First-principles data

compound & case & method & remark & result \\
\hline
amorphous GaZnO_x (Ga/Zn = 2/1) & O atom (neighbours Ga at 1.81 Å (which has 4 O), Ga at 1.85 Å (4 O), Ga at 2.17 Å (4 O); 2.59 Å from the defect) at an O vacancy with one H 2.6 Å away (charge -1; as H on metal; the missing O was bonded to 3 Ga; the metals nearest to the vacant site are Ga at 1.4 Å, Ga at 1.6 Å, Ga at 2.2 Å, Ga at 3.4 Å and Zn at 3.4 Å) & LAK on r2SCAN geometries & such values missed their lab check; a learned potential made the glass; metals trap two of the electrons & ¹⁷O quadrupole coupling constant (C_Q) -5.26 MHz; asymmetry η_Q of the quadrupole coupling tensor 0.85 \\
melt-quenched amorphous InGaZnO4 (quench rate 3 K/ps) & O atom (bonded to 1 In, 1 Ga and 2 Zn; 3.61 Å from the defect) at an O vacancy holding one H (charge -1; as H on metal; the missing O was bonded to 3 Ga; nearest metals Ga at 1.7 Å, Ga at 2.0 Å, Ga at 2.2 Å, Ga at 3.0 Å and Zn at 3.3 Å) & HSE06 on r2SCAN geometries & such values missed their lab check; a learned potential made the glass; metals trap two of the electrons, and in HSE06 such forms are almost never as stable as charge +1 & ¹⁷O quadrupole coupling constant (C_Q) -2.61 MHz \\
amorphous InGaO_x (In/Ga = 1/5) & O atom (bonded to 1 In and 2 Ga; 2.91 Å from the defect) at an O vacancy (charge +2; the missing O was bonded to 1 In and 2 Ga; nearest metals Ga at 2.1 Å, In at 2.3 Å, Ga at 3.1 Å, Ga at 3.5 Å and In at 3.6 Å) & HSE06 on r2SCAN geometries & such values missed their lab check; a learned potential made the glass & ¹⁷O quadrupole coupling constant (C_Q) 4.62 MHz \\
a-In–Ga–Zn–O with cation ratio In:Ga:Zn = 2:3:1 & O atom (bonded to 1 In and 2 Ga at 1.86 to 2.08 Å), no defects, quench #6 & r2SCAN with semicore states & such values missed their lab check; a learned potential made the glass & ¹⁷O quadrupole coupling constant (C_Q) 5.43 MHz \\
a-In–Ga–Zn–O with cation ratio In:Ga:Zn = 5:1:6 & O atom (bonded to 2 In and 1 Ga; 3.83 Å from the defect) at an O vacancy holding one H (charge -1; as H on metal; the missing O was bonded to 2 In and 2 Zn; nearest metals Zn at 2.0 Å, In at 2.0 Å, Zn at 2.2 Å, In at 2.4 Å and Zn at 3.1 Å) & LAK on r2SCAN geometries & such values missed their lab check; a learned potential made the glass; it may ionize in a larger cell; metals trap two of the electrons, and in HSE06 such forms are almost never as stable as charge +1 & ¹⁷O quadrupole coupling constant (C_Q) 4.30 MHz \\
amorphous InGaO_x (In/Ga = 1/2) & O atom (bonded to 1 In and 2 Ga at 1.77 to 2.10 Å), no defects, quench #5 & r2SCAN with semicore states & such values missed their lab check; a learned potential made the glass & ¹⁷O quadrupole coupling constant (C_Q) 4.26 MHz \\
amorphous InGaO_x (In/Ga = 2/1) & O atom (bonded to 3 In and 1 Ga at 1.84 to 2.26 Å), no defects, quench #3 & LAK on r2SCAN geometries & such values missed their lab check; a learned potential made the glass & ¹⁷O quadrupole coupling constant (C_Q) 2.37 MHz \\
amorphous InGaO_x (In/Ga = 1/1) & O atom (bonded to 3 Ga; to 1 In and 3 Ga without the defect; 1.94 Å from the defect) at an O vacancy (charge 0; the missing O was bonded to 3 Ga; nearest metals Ga at 1.4 Å, Ga at 1.9 Å, Ga at 2.3 Å, In at 3.4 Å and Ga at 3.7 Å) & HSE06 on r2SCAN geometries & such values missed their lab check; a learned potential made the glass & ¹⁷O quadrupole coupling constant (C_Q) 5.31 MHz \\
amorphous Ga-Zn oxide (Ga:Zn = 5:1) & O atom (bonded to 3 Ga; 3.27 Å from the defect) at an O vacancy holding one H (charge -1; as H on metal; the missing O was bonded to 2 Ga and 2 Zn; nearest metals Zn at 1.6 Å, Ga at 1.8 Å, Ga at 2.1 Å, Zn at 2.2 Å and Ga at 3.2 Å) & r2SCAN & such values missed their lab check; a learned potential made the glass; metals trap two of the electrons & ¹⁷O quadrupole coupling constant (C_Q) -5.54 MHz; asymmetry η_Q of the quadrupole coupling tensor 0.73 \\
amorphous InZnO_x (In/Zn = 2/1) & O atom (bonded to 3 In; 3.74 Å from the defect) at an O vacancy (charge 0; the missing O was bonded to 3 In; nearest metals In at 1.7 Å, In at 2.3 Å, In at 2.5 Å, In at 3.0 Å and In at 3.2 Å) & LAK on r2SCAN geometries & such values missed their lab check; a learned potential made the glass; the structure isn't a minimum in HSE06 & ¹⁷O quadrupole coupling constant (C_Q) 5.29 MHz \\
amorphous In-Ga-Zn oxide (In:Ga:Zn = 1:2:1) & O atom (bonded to 1 In, 2 Ga and 1 Zn; 3.20 Å from the defect) at interstitial H (charge +1; as a hydroxyl; nearest metals Zn at 2.2 Å, Zn at 2.6 Å, Ga at 2.7 Å, Ga at 2.8 Å and In at 2.9 Å) & HSE06 on r2SCAN geometries & such values missed their lab check; a learned potential made the glass & ¹⁷O quadrupole coupling constant (C_Q) -2.06 MHz \\
a-In–Ga–Zn–O with cation ratio In:Ga:Zn = 2:1:3 & O atom (bonded to 2 In and 1 Zn; 2.68 Å from the defect) at an O vacancy (charge +2; the missing O was bonded to 3 In and 1 Zn; nearest metals In at 2.1 Å, In at 2.4 Å, In at 2.7 Å, Zn at 2.8 Å and Zn at 3.4 Å) & r2SCAN & such values missed their lab check; a learned potential made the glass; includes a lasting rearrangement of the glass & ¹⁷O quadrupole coupling constant (C_Q) 4.92 MHz; asymmetry η_Q of the quadrupole coupling tensor 0.28 \\
a-In–Ga–Zn–O with cation ratio In:Ga:Zn = 3:2:1 & O atom (bonded to 1 In and 2 Ga; 3.50 Å from the defect) at interstitial H (charge -1; as H on metal; nearest metals Ga at 1.7 Å, Zn at 1.7 Å, Ga at 2.4 Å, In at 2.9 Å and In at 2.9 Å) & LAK on r2SCAN geometries & such values missed their lab check; a learned potential made the glass; usually not the lowest form at this charge & ¹⁷O quadrupole coupling constant (C_Q) 4.12 MHz \\
amorphous Ga2O3 & O atom (bonded to 3 Ga; 2.84 Å from the defect) at an O vacancy holding one H (charge +1; as H on metal; the missing O was bonded to 3 Ga; nearest metals Ga at 1.8 Å, Ga at 2.2 Å, Ga at 2.3 Å, Ga at 3.1 Å and Ga at 3.6 Å) & HSE06 on r2SCAN geometries & such values missed their lab check; a learned potential made the glass & ¹⁷O quadrupole coupling constant (C_Q) 6.63 MHz \\
amorphous GaZnO_x (Ga/Zn = 1/1) & O atom (bonded to 1 Ga and 2 Zn; 3.06 Å from the defect) at interstitial H (charge -1; as H on metal; nearest metals Zn at 1.7 Å, Zn at 1.7 Å, Zn at 3.2 Å, Ga at 3.3 Å and Ga at 3.3 Å) & r2SCAN & such values missed their lab check; a learned potential made the glass; usually not the lowest form at this charge & ¹⁷O quadrupole coupling constant (C_Q) 4.95 MHz; asymmetry η_Q of the quadrupole coupling tensor 0.41 \\
a-In–Ga–Zn–O with cation ratio In:Ga:Zn = 1:4:1 & O atom (bonded to 2 Ga and 1 Zn; 2.88 Å from the defect) at an O vacancy (charge +2; the missing O was bonded to 3 Ga; nearest metals Ga at 2.4 Å, Ga at 2.7 Å, Ga at 2.9 Å, Ga at 3.3 Å and Ga at 3.5 Å) & r2SCAN & such values missed their lab check; a learned potential made the glass & ¹⁷O quadrupole coupling constant (C_Q) 3.67 MHz; asymmetry η_Q of the quadrupole coupling tensor 0.62 \\
amorphous InGaO_x (In/Ga = 3/1) & O atom (bonded to 4 In; 3.20 Å from the defect) at an O vacancy holding two H (charge +2; as one H on metal and a hydroxyl; the missing O was bonded to 4 In; nearest metals In at 2.2 Å, In at 2.2 Å, In at 2.2 Å, In at 2.7 Å and In at 3.8 Å) & HSE06 on r2SCAN geometries & such values missed their lab check; a learned potential made the glass & ¹⁷O quadrupole coupling constant (C_Q) -2.57 MHz \\
a-In–Ga–Zn–O with cation ratio In:Ga:Zn = 3:1:1 & O atom (bonded to 2 In and 2 Zn; 2.41 Å from the defect) at interstitial H (charge -1; as a hydroxyl; nearest metals Zn at 2.4 Å, Zn at 2.7 Å, In at 2.7 Å, In at 2.9 Å and In at 2.9 Å) & LAK on r2SCAN geometries & such values missed their lab check; a learned potential made the glass; metals trap two of the electrons, and in HSE06 such forms are almost never as stable as charge +1; includes a lasting rearrangement of the glass & ¹⁷O quadrupole coupling constant (C_Q) 2.36 MHz \\
amorphous In2O3 & O atom (bonded to 4 In at 2.11 to 2.33 Å), defect-free, quenched sample 7 & LAK on r2SCAN geometries & such values missed their lab check; a learned potential made the glass & ¹⁷O quadrupole coupling constant (C_Q) 2.18 MHz \\
amorphous InZnO_x (In/Zn = 1/3) & O atom (bonded to 5 Zn; to 4 Zn without the defect; 3.17 Å from the defect) at interstitial H (charge -1; as H on metal; nearest metals Zn at 1.6 Å, Zn at 2.4 Å, Zn at 2.4 Å, Zn at 2.7 Å and Zn at 3.2 Å) & HSE06 on r2SCAN geometries & such values missed their lab check; a learned potential made the glass; usually not the lowest form at this charge; includes a lasting rearrangement of the glass & ¹⁷O quadrupole coupling constant (C_Q) 2.69 MHz \\
amorphous GaZnO_x (Ga/Zn = 1/5) & O atom (bonded to 2 Ga and 1 Zn; to 2 Ga and 2 Zn without the defect; 2.68 Å from the defect) at an O vacancy holding one H (charge +1; as H on metal; the missing O was bonded to 1 Ga and 2 Zn; nearest metals Zn at 1.7 Å, Zn at 1.8 Å, Ga at 2.9 Å, Zn at 3.0 Å and Zn at 3.5 Å) & HSE06 on r2SCAN geometries & such values missed their lab check; a learned potential made the glass & ¹⁷O quadrupole coupling constant (C_Q) 4.59 MHz \\